First-principles data

Task: estimate the DD-r2SCAN result for a complex of a C-on-Si antisite defect and a vanadium-for-Si substitution in 4H-SiC (lowest-energy configuration for each charge state) (remark: not checked against measurements).
Answer: (0/-) defect level above the top of the valence band 2.14 eV, rate of change with pressure of ET − EV for the (0/-1) level 16 meV/GPa and pressure derivative of the (0/-1) level depth below the conduction-band minimum -13 meV/GPa

Q: What does optB88-vdW on rev-vdW-DF2 geometries give for an ordered monolayer of the thiol C11H22S (R-SH → RS* + ½ H2, R = undec-10-enyl) on bare Ni(111) (remark: not checked against measurements; a small difference, which magnifies errors)?
A: The differential reaction energy per molecule from 3.85 to 4.81 molecules/nm² (negative = favorable) is -2.6 eV and the differential reaction energy per molecule from 4.81 to 5.50 molecules/nm² (negative = favorable) is -3.4 eV.

Q: What does HSE06-D3(BJ)//r2SCAN+rVV10 give for the etch step *AsH2 + *AsH → *As + AsH3(g) (AsH3 forming from AsH2 and a neighbouring AsH; once the site has reacted with 3 HBr) on bare In0.5Ga0.5As(110) (1.46 nm² cell) (remark: not checked against measurements; a better way to the gas may need less; the alloy is an ordered stand-in; the product's form varies between like surfaces)?
A: The desorption energy of the gas-phase product is 1.12 eV.

Q: What does r2SCAN-D4/SMD//B3LYP-D4 give for the aqueous-phase HCl attack that cleaves the Ti–O bond of the Ti-silicate model cluster TiF3-OSi(OH)3 (1 M pre-complexed etchant, +3 explicit H2O, new metal-ligand bond forms first) (remark: this method missed its lab check; the change with temperature is unreliable; rough, as its top isn't a saddle; the metal has fewer neighbors than in many solids, so may react far more easily than its film; the metal may hold too few waters; ωB97M-V's barriers on metals are below measured ones; forms with a further bridge, which can be much lower, were left out)?
A: The common logarithm of the transition-state theory (TST) rate per bond per second with 1 molar pre-associated etchant at 80 °C is 6.8.

Task: estimate the rev-vdW-DF2 on r2SCAN+rVV10 geometries result for one F atom on free-standing monolayer h-BN with a six-atom hole (one ring) (where it lands).
Answer: total spin magnetic moment 1 μ_B

Task: estimate the HSE06 on r2SCAN geometries result for Ni on Al's site at the threading mixed (a+c) dislocation in AlN in P63mc (Burgers vector 1/3⟨11-23⟩, line along [0001], glide plane (1-100), lowest core structure found, one defect per 10.0 Å of line) (remark: not checked against measurements).
Answer: most stable charge state at the dislocation core with the Fermi level at mid-gap -1 e, thermodynamically stable defect charge state in bulk, midgap Fermi level -1 e, (0/-1) transition level above the bulk valence band maximum for the defect at the dislocation core 2.29 eV, (-1/-2) transition level above the bulk valence band maximum for the defect at the dislocation core 3.53 eV, bulk defect level (+1/0) above Ev 0.16 eV and bulk defect level (0/-1) above Ev 2.21 eV

Q: What does HSE06 hybrid DFT give for a C–vacancy defect pair (C_Si–v_N) in beta-Si3N4 in P63/m (N site in a shell of 3 Si, mean radius 1.74 Å, charge states -2 and -3 with net moments of 1 μB and 0 μB respectively, the -2 state being metastable) (remark: it has rearranged away from the named sites; the same atoms are lower as another defect)?
A: The (2-/3-) defect level above the top of the valence band is 3.76 eV and the (2-/3-) defect level below the bottom of the conduction band is 2.01 eV.

Q: What does PBEsol on HSE06 geometries give for a C–Sr defect pair (C_O–Sr_Hf) in HfZrO4 in Pc (polar orthorhombic phase, Hf and Zr in alternate (001) planes, charge +1, spin 1/2, on the O site with 2 Hf and 2 Zr at a mean 2.19 Å, about C1 symmetry, nucleus: Hf with 6 O at 2.04 to 2.18 Å and 1 C at 2.36 Å, 2.36 Å from the atom with the most spin) (remark: this charge is never the stable one)?
A: The spin-up minus spin-down electron count in the atom's Voronoi cell is 0.056 electrons.

Q: What does LAK with a full core hole on r2SCAN geometries give for an O atom (neighbours Ga at 1.84 Å (which has 5 O), Ga at 1.84 Å (4 O)) in amorphous phase of In-Ga-Zn-O with 2:3:1 cation stoichiometry (undefected host, quenched structure no. 7, broadening width 1 eV, energies corrected to reproduce the experimental peak in ZnO) (remark: such values missed their lab check; a learned potential made the glass)?
A: The O K-edge onset energy (σ = 0.25 Mb) is 531.62 eV, the centre of gravity of the oxygen K-edge X-ray absorption spectrum over 528–548 eV is 538.52 eV, the location of the 1st of 4 maxima in the O K-edge absorption cross-section is 533.7 eV, the O K-edge XAS peak position (peak 2 of 4) is 538.0 eV, the E_peak (O K-edge absorption, peak 3 of 4) is 540.2 eV and the energy position of peak 4 of 4 in the O K-edge X-ray absorption near-edge structure is 545.7 eV.

Task: estimate the DFT (PBEsol) result for Ta self-diffusion along the Σ7 (321)[-111] symmetric tilt grain boundary in bcc Ta (remark: the same calculation in r2SCAN missed its lab check; metastable, as the host can rebuild around the defect).
Answer: Ea along [-111], with any defect formation energy included 2.12 eV

Q: What does PBEsol on HSE06 geometries give for Tc on Hf's site in monoclinic HfO2 in P21/c (charge -1, spin 1, about C1 symmetry)?
A: The N↑ − N↓ summed over all Hf atoms is 0.03 electrons, the N↑ − N↓ summed over all O atoms is 0.35 electrons and the N↑ − N↓ summed over all Tc atoms is 1.61 electrons.

Task: estimate the PBEsol at r2SCAN's lattice result for an O self-interstitial (O_i) in B1 MgO (charge 0, D3d symmetry, local vibrational mode: the only one, mainly a stretch of O-O) (remark: its lab check passed, but had no case like this).
Answer: ω_harm 1088 cm⁻¹